Task: estimate the mBEEF result for Ga2Se3 (Pnma) (on the lattice of Sb2Se3).
Answer: median energy of optical excitations 4.785 eV

Task: estimate the r2SCAN result for Lu2TaNbO8 (P2) (on the lattice of Gd2TaNbO8).
Answer: median energy of optical excitations 8.690 eV

Q: What does PBEsol give for ZnBaO2 (P4/nmm)?
A: The median energy of optical excitations is 7.662 eV.

Task: estimate the mTASK result for KCN (Cc) (at a pressure of 1 GPa).
Answer: median energy of optical excitations 14.31 eV

Q: What does r2SCAN+D3(BJ) give for AuCl3 (P2_1/c) ((001) in-plane biaxial strain of +1.5%)?
A: The median energy of optical excitations is 4.592 eV.

Q: What does SOGGA11 give for Bi2Ca5O2 (P4/mmm) ((001) in-plane biaxial strain of +1.2%)?
A: The median energy of optical excitations is 3.803 eV, the strain energy per atom is 1.655 meV atom⁻¹ and the direction-averaged in-plane stress σip (positive for tension) is 1.154 GPa.

Q: What does r2SCAN give for GaNaTe2 (P-4m2) ((001) in-plane biaxial strain of -1%)?
A: The median energy of optical excitations is 4.720 eV, the strain energy per atom is 1.296 meV atom⁻¹ and the direction-averaged in-plane stress σip (positive for tension) is -0.560 GPa.

Task: estimate the r2SCAN result for Ba2GeS3 (C2/c) (in the Sr2GeS3 lattice).
Answer: median energy of optical excitations 5.128 eV